According to DFT-HSE06, AgCuNiSn(010) surface (P2_1/m) (4.3 Å film) has a computed bandgap energy of 0.00 eV.